DFT results

RPBE+D3 run on Bi₂STe₂, atomically thin sheet, two layers, turned 180°, Te over Te finished: electron affinity = 4.37 eV
DFT (LDA) run on Sb₂SnTe₄, atomically thin sheet, two layers, turned 180°, Te over a deeper Te (remark: doubtful) finished: electron affinity = 4.66 eV
DFT (r2SCAN) run on Ge₂SbScSe₅, atomically thin sheet (remark: doubtful) finished: electron affinity = 4.08 eV
DFT (LDA) run on PtSSe, atomically thin sheet, two layers, turned 180°, Se over S (remark: doubtful) finished: electron affinity = 5.49 eV